DFT results

1. initially bare 4H-SiC(11-20), after adsorbing 7.5 I per nm², 1.07 nm² cell: r2SCAN+rVV10 (remark: from a provisional projection) mean I-Si ICOHP (added I bonded to 1 Si) -4.05 eV, mean I-Si bond order ICOBI (added I bonded to 1 Si) 0.72